According to PET-OMat-S (machine-learned potential), ZnInGaSe2Te2 [C2] has a cell volume per atom of 30.4 Å^3/atom.